DFT results

We ran rev-vdW-DF2 on Si/Ti-terminated C54-TiSi2(131) with one Ti atom at 0.6 Å depth replaced by Ru (axes a < b < c) and found that its minimum Ru–Ti interatomic distance is 3.05 Å.